First-principles data

At the r2SCAN level, InGa<sub>4</sub>BP<sub>6</sub> (No. 8) shows a formation energy per atom of -0.32 eV/atom.
According to r2SCAN, FeCo<sub>2</sub>Al<sub>3</sub> (No. 123) has a formation energy per atom of -0.41 eV/atom.
At the r2SCAN+D4 level, Ga<sub>6</sub>N<sub>3</sub>P<sub>2</sub>As (No. 21) shows a formation energy per atom of -0.41 eV/atom.
At the optB88-vdW level, a 2D slab of Zr<sub>2</sub>TiS<sub>4</sub>Se<sub>2</sub> (No. 8) (1 layer) (remark: doubtful: it includes the strain energy of another functional's geometry) shows a formation energy per atom of -1.52 eV/atom.
According to PET-MAD-S 1.6 (machine-learned potential), ordered PdGe<sub>0.5</sub>Si<sub>0.5</sub> (No. 99) has a formation energy per atom of -0.36 eV/atom.
According to PBEsol, BaAlNbO<sub>5</sub> (No. 15) has a formation energy per atom of -2.95 eV/atom.
At the HSE06 level, Ti<sub>2</sub>CoAl (No. 160) (remark: doubtful: it includes the strain energy of another functional's geometry) shows a formation energy per atom of -0.07 eV/atom.
According to PBEsol+D3, InAlS<sub>3</sub> (No. 36) (remark: doubtful: it includes the strain energy of another functional's geometry) has a formation energy per atom of -0.92 eV/atom.
According to PBEsol, Ag<sub>4</sub>TeSe<sub>3</sub>S<sub>2</sub> (No. 8) has a formation energy per atom of -0.04 eV/atom.
According to LDA, Ti<sub>3</sub>Cr<sub>5</sub> (No. 229) (remark: doubtful: it includes the strain energy of another functional's geometry) has a formation energy per atom of 0.08 eV/atom.
According to HSE06, TaCu<sub>2</sub>Al (No. 123) (remark: doubtful: it includes the strain energy of another functional's geometry) has a formation energy per atom of -0.09 eV/atom.
According to r2SCAN, PdNi<sub>5</sub> (No. 164) has a formation energy per atom of 0.07 eV/atom.
At the optB86b-vdW level, Hf<sub>3</sub>Ni<sub>2</sub>Ge<sub>3</sub> (No. 63) (remark: doubtful: it includes the strain energy of another functional's geometry) shows a formation energy per atom of -0.72 eV/atom.
At the HSE06 level, ZrNi<sub>5</sub>Al<sub>4</sub> (No. 123) (remark: doubtful: it includes the strain energy of another functional's geometry) shows a formation energy per atom of -0.63 eV/atom.
At the WC level, Rb<sub>2</sub>PdH<sub>4</sub> (No. 136) (remark: doubtful: it includes the strain energy of another functional's geometry) shows a formation energy per atom of -0.30 eV/atom.
According to LDA, Sc<sub>2</sub>PTe<sub>2</sub> (No. 166) (remark: doubtful: it includes the strain energy of another functional's geometry) has a formation energy per atom of -1.16 eV/atom.
According to HSE06, Rb2ZnAsH (P21/m) has a formation energy per atom of -0.39 eV/atom.
At the PBEsol level, Ca<sub>2</sub>LaYAl<sub>4</sub>Si<sub>4</sub> (No. 12) shows a formation energy per atom of -0.50 eV/atom.
According to PBEsol, Pt<sub>8</sub>Si (No. 139) has a formation energy per atom of -0.17 eV/atom.
At the r2SCAN level, Sc<sub>3</sub>Al<sub>2</sub>As<sub>3</sub>Se<sub>3</sub> (No. 25) shows a formation energy per atom of -1.11 eV/atom.
According to optPBE-vdW, kagome-staircase nickel orthovanadate (remark: doubtful: it includes the strain energy of another functional's geometry) has a formation energy per atom of -1.81 eV/atom.
According to LAK, SrGaSiH (No. 156) (remark: doubtful: it includes the strain energy of another functional's geometry) has a formation energy per atom of -0.46 eV/atom.
According to r2SCAN+D3(BJ)-ATM, NbW<sub>2</sub>S<sub>3</sub>Te<sub>2</sub>Se (No. 8) has a formation energy per atom of -0.72 eV/atom.
At the PBEsol level, L12 YTl<sub>3</sub> shows a formation energy per atom of -0.32 eV/atom.